{"formula": "gaseous MnCp(CO)2(OH2)", "case": "name: aquadicarbonyl(cyclopentadienyl)manganese", "xc": "B2GP-PLYP-D3(BJ)//ωB97X-D3(BJ)", "remark": "not checked against measurements", "vertical ionisation energy (VIE) [eV]": 7.39}
{"formula": "gaseous TiF4(PH3)", "case": "name: tetrafluoro(phosphine)titanium", "xc": "CCSD(T)//ωB97X-D3(BJ)", "remark": "not checked against measurements", "vertical ionisation energy (VIE) [eV]": 11.43, "ionization energy (adiabatic, cation in loosely held pieces) [eV]": 9.69, "electron affinity at the fixed neutral geometry [eV]": 0.51, "adiabatic electron affinity (anion is a weakly bound complex of fragments) [eV]": 1.59}
{"formula": "gaseous SiCl2(NMe2)2", "case": "name: dichlorobis(dimethylamino)silane", "xc": "CCSD(T)//ωB97X-D3(BJ)", "remark": "not checked against measurements", "vertical ionisation energy (VIE) [eV]": 8.89, "adiabatic ionisation energy [eV]": 8.09}
{"formula": "gaseous BMe2(NiPr2)", "case": "name: (diisopropylamino)dimethylborane", "xc": "PBE0-D3(BJ)//ωB97X-D3(BJ)", "vertical ionisation energy (VIE) [eV]": 8.41}